Mg$_{4}$Pd$_{3}$Au(11$\bar{2}$0) surface [#166], film thickness 4.5 Å | DFT (r2SCAN) | mean distance to the nearest neighbour: 2.684 Å | distance between the film's outermost nuclei: 2.554 Å | shortest distance between two atoms: 2.653 Å
CaNiGa$_{6}$ [#123] | DFT (r2SCAN) | lattice constant a: 4.187 Å | lattice constant c: 8.052 Å
YGaAl$_{2}$ [#123], aluminum-site indium, 1-in-16 replacement | DFT (PBEsol) | substitution energy: 0.10 eV
CaTi$_{2}$O$_{4}$ [#63], titanium-site magnesium, 1-in-12 replacement | hybrid DFT (HSE06) | substitution energy: -0.32 eV
Ta2MoVS8 [Pmm2], neutral S-on-Ta antisite (site 1 of 2), 24-atom cell | DFT-LDA | density of states within about 0.4 eV of the Fermi level: 0.531 states/eV per atom | spin polarisation near the Fermi level: -3.32 % | net spin moment of the cell: 1.627 μB | largest spin moment on one atom: 0.568 μB
Pt2BiSb [P-6m2], neutral Pt interstitial, 32-atom cell | AM05 | density of states within about 0.4 eV of the Fermi level: 0.505 states/eV per atom
Y$_{2}$IrNi [#225], yttrium-site calcium, 1-in-16 replacement | hybrid DFT (HSE06) | density of states within about 0.4 eV of the Fermi level: 0.408 states/eV per atom
Ti$_{6}$C$_{5}$O [#12], neutral carbon vacancy (site 3 of 3), 36 atoms/cell | DFT (r2SCAN) | density of states within about 0.4 eV of the Fermi level: 0.263 states/eV per atom
Rb$_{2}$CuAuCl$_{2}$Br$_{4}$(100) surface [#139], film thickness 14.8 Å | DFT (r2SCAN) | mean distance to the nearest neighbour: 2.615 Å | distance between the film's outermost nuclei: 14.71 Å | shortest distance between two atoms: 2.128 Å
CaMg$_{5}$La$_{2}$ [#12], neutral lanthanum-on-calcium antisite, 32 atoms/cell | hybrid DFT (HSE06) | density of states within about 0.4 eV of the Fermi level: 0.662 states/eV per atom
Cs2Zn3S4 [Ibam], Al substituting for Zn (site 2 of 2), 1 in 12 | DFT (PBEsol) | substitution energy: 0.97 eV
SrZn(001) surface [#62], film thickness 6.2 Å | r²SCAN+D3(BJ)-ATM | work function: 2.75 eV
Cs2ThH2S4(110) surface [No. 2], 9.8 Å thick | hybrid DFT (HSE06) | distance between the film's outermost nuclei: 9.759 Å | shortest distance between two atoms: 1.345 Å
GaSiO$_{3}$(11$\bar{2}$0) surface [#162], film thickness 4.7 Å | DFT (r2SCAN) (remark: doubtful: the cells may differ in a second way, such as a distortion that only some of them made, so their differences needn't come from the stated change) | surface energy: 1.09 J/m2
Mg$_{3}$Y$_{4}$Ru$_{2}$(110) surface [#10], film thickness 13.6 Å | SG4 (remark: doubtful: it includes the strain energy of another functional's geometry) | surface energy: 1.30 J/m2
SrBiAsO$_{5}$ [#2], neutral arsenic vacancy, 32 atoms/cell | DFT-LDA | net spin moment of the cell: 1 μB | largest spin moment on one atom: 0.379 μB
Na$_{4}$BaAs$_{2}$ [#166] | PET-OMAD-S+D3(BJ) (machine-learned potential) (remark: without LO-TO splitting) | highest zone-center phonon: 230 cm-1
YCuAs$_{2}$(100) surface [#139], film thickness 9.6 Å | HISS | density of states within about 0.2 eV of the Fermi level: 0.192 states/eV per atom
FePO$_{4}$ (ferric phosphate) [#2], neutral lithium interstitial defect, 36 atoms/cell | HLE16 | calculated widest gap near the Fermi level: 1.761 eV | calculated gap between filled and empty levels: 0.000 eV
Fe3Co3Ni [I4mm], (110) surface, 6.9 Å film | DFT (PBEsol) | surface energy: 2.86 J/m2
Rh (rhodium metal) [#166], (0001)-oriented surface, film thickness 6.5 Å | rev-vdW-DF2 | density of states within about 0.2 eV of the Fermi level: 1.639 states/eV per atom
Pt$_{4}$S$_{2}$Se$_{3}$Te$_{3}$ [#8], freestanding sheet, 1L | r²SCAN+D3(BJ) (remark: doubtful) | electron affinity: 4.13 eV
CoMn [Pm-3m] | AM05 | calculated band gap: 0.00 eV
Y$_{2}$IrSi$_{2}$(100) surface [#127], film thickness 12.9 Å | HISS+SOC | density of states within about 0.2 eV of the Fermi level: 0.420 states/eV per atom